{"formula": "gallium antimonide", "sg": "F-43m, no. 216", "case": "one-dimensional strain normal to (100), laterally clamped", "xc": "DFT (r2SCAN)", "stiffness of the softest long-wavelength acoustic wave (at 27% tensile strain) [GPa]": 6.7}
{"formula": "zirconium oxide", "sg": "Pca21, no. 29", "case": "polar orthorhombic structure with a > c > b, (001) plane sheared in the [100] direction, all other stresses relaxed to zero", "xc": "DFT (r2SCAN)", "stiffness of the softest long-wavelength acoustic wave (at 6.1% shear strain) [GPa]": 32.1}
{"formula": "rhodium silicide", "sg": "P213, no. 198", "case": "B20 structure, shear strain on (001) in the [100] direction, with all other stresses relaxed", "xc": "DFT (r2SCAN)", "stiffness of the softest long-wavelength acoustic wave (at 15.8% shear strain) [GPa]": 9.2}
{"formula": "gallium(III) arsenide", "sg": "F-43m, no. 216", "case": "shear plane (111), shear direction [1-10], remaining stresses zero", "xc": "DFT (r2SCAN)", "stiffness of the softest long-wavelength acoustic wave (at 28% shear strain) [GPa]": 3.7}
{"formula": "trimolybdenum silicide", "sg": "Pm-3n, no. 223", "case": "Cr3Si-type, (011)[100] shear, other stress components relaxed", "xc": "DFT (r2SCAN)", "remark": "past the first instability in r2SCAN", "stiffness of the softest long-wavelength acoustic wave (at 28% shear strain) [GPa]": 7.3}
{"formula": "HfS2", "sg": "P-3m1", "case": "1T polytype, in shear on (0001) along [-1100], other stresses relaxed", "xc": "r2SCAN+rVV10", "remark": "the indices depend on the axes' setting, which may be turned 180° about c from the usual one", "stiffness of the softest long-wavelength acoustic wave (at 10.5% shear strain) [GPa]": 0.3}
{"formula": "germanium monotelluride", "sg": "R3m, no. 160", "case": "polar rhombohedral, (10-11) plane sheared in the [-12-10] direction, all other stresses relaxed to zero", "xc": "DFT (r2SCAN)", "stiffness of the softest long-wavelength acoustic wave (at 5.2% shear strain) [GPa]": 3.1}
{"formula": "nickel", "sg": "Fm-3m, no. 225", "case": "shear plane (111), shear direction [1-10], remaining stresses zero", "xc": "DFT (PBEsol)", "stiffness of the softest long-wavelength acoustic wave (at 12.2% shear strain) [GPa]": 10.3}
{"formula": "ruthenium monosilicide", "sg": "Pm-3m, no. 221", "case": "shear plane (110), shear direction [1-10], remaining stresses zero", "xc": "DFT (r2SCAN)", "remark": "past the first instability in r2SCAN", "stiffness of the softest long-wavelength acoustic wave (at 14% shear strain) [GPa]": 38.3}
{"formula": "niobium(IV) carbide", "sg": "Fm-3m, no. 225", "case": "under uniaxial tension along [100], all other stress components relaxed", "xc": "DFT (r2SCAN)", "remark": "past the first instability in r2SCAN", "stiffness of the softest long-wavelength acoustic wave (at 7.5% tensile strain) [GPa]": 138.6, "stiffness of the softest long-wavelength acoustic wave (at 12.5% tensile strain) [GPa]": 58.4}
{"formula": "Co", "sg": "Fm-3m", "case": "in shear on (111) along [-1-12], other stresses relaxed", "xc": "DFT (PBEsol)", "stiffness of the softest long-wavelength acoustic wave (at 14% shear strain) [GPa]": 11.1}
{"formula": "zinc(II) selenide", "sg": "F-43m, no. 216", "case": "under uniaxial tension along [110], all other stress components relaxed", "xc": "DFT (r2SCAN)", "stiffness of the softest long-wavelength acoustic wave (at 22.5% tensile strain) [GPa]": 2.1}
{"formula": "trinickel silicide", "sg": "Pm-3m, no. 221", "case": "L12, pulled along [100], free to relax laterally and in shear", "xc": "DFT (r2SCAN)", "remark": "run without spin, though a magnetic state lies lower at the highest stress; past the first instability in r2SCAN", "stiffness of the softest long-wavelength acoustic wave (at 5% tensile strain) [GPa]": 63.7, "stiffness of the softest long-wavelength acoustic wave (at 7.5% tensile strain) [GPa]": 49.4, "stiffness of the softest long-wavelength acoustic wave (at 10% tensile strain) [GPa]": 32.3, "stiffness of the softest long-wavelength acoustic wave (at 15% tensile strain) [GPa]": -2.8, "stiffness of the softest long-wavelength acoustic wave (at 25% tensile strain) [GPa]": -30.3}
{"formula": "rhodium aluminide", "sg": "Pm-3m, no. 221", "case": "under uniaxial tension along [111], all other stress components relaxed", "xc": "DFT (r2SCAN)", "remark": "past the first instability in r2SCAN", "stiffness of the softest long-wavelength acoustic wave (at 17.5% tensile strain) [GPa]": 16.8}
{"formula": "indium(III) arsenide", "sg": "F-43m, no. 216", "case": "under uniaxial compression along [110], all other stress components relaxed", "xc": "DFT (r2SCAN)", "stiffness of the softest long-wavelength acoustic wave (at 12% compressive strain) [GPa]": 1.3}